GaAl7N8 (space group Cm), rhenium dopant on an aluminum site (Re_Al), ordered alloy, Wyckoff position 4b, coordinated by 4 N at an average distance of 1.89 Å / r²SCAN with HSE06 band edges (remark: such peaks were too low in GaN) / emission maximum assuming radiative electron capture by a center of charge +2 2.15 eV
BN (space group F-43m), manganese dopant on a boron site (Mn_B) / r²SCAN with HSE06 band edges (remark: such peaks were too low in GaN; this method missed its lab check on levels) / emission maximum assuming radiative electron capture by a center of charge +1 3.09 eV
InAlP2 (space group P-4m2), nickel dopant on an aluminum site (Ni_Al) / r²SCAN with HSE06 band edges (remark: such peaks were too low in GaN; this method missed its lab check on levels) / emission maximum assuming radiative electron capture by a center of charge 0 1.33 eV
rhombohedral Bi2Te3 (space group R-3m), Ti on Bi's site / r²SCAN+rVV10 with HSE06 band edges (remark: such peaks were too low in GaN; this method missed its lab check on levels) / Eem (radiative h⁺ capture, initial charge 0) 0.39 eV